amorphous In-Ga-Zn-O (In:Ga:Zn = 1:2:1), Zn atom (neighbours O at 1.89, 1.92, 1.99 and 2.15 Å; nearest metal In at 2.92 Å; 4.43 Å from the defect) at interstitial H (charge 0; as H on metal; nearest metals Zn at 1.7 Å, Ga at 2.5 Å, Ga at 2.8 Å, Ga at 2.9 Å and In at 2.9 Å) by HSE06 on r²SCAN geometries (remark: a learned potential made the glass; this form is never the stable one in HSE06) → atomic s spin population ρ_s in the PAW sphere -0.001 electrons, p component of the local spin magnetization in the PAW sphere 0.001 electrons, d spin density integrated over the atom's PAW sphere 0.003 electrons
amorphous SiO2 with 4.1 OH per nm², reaction Ru(tmm)(CO)3 → Ru(tmm)(CO)2* + CO (Ru(tmm)(CO)3 = tricarbonyl(trimethylenemethane)ruthenium) at a full inhibitor layer of butanoic acid (bound by nPrCOOH + OH* → C4H7O2* + H2O; 3.4 per nm²), 1.45 nm² cell, gas at 10 Pa by transition-state theory on HSE06-D3(BJ)//r²SCAN+rVV10 (remark: not checked against measurements; one patch of a glass that a learned potential made; the separated products may be too high; the slab has a lower form; with estimated vibrations) → E_a for desorption of the gaseous product (Arrhenius, 250 °C) 0.29 eV, log10[k_des(product) (s⁻¹)] at 250 °C 12.3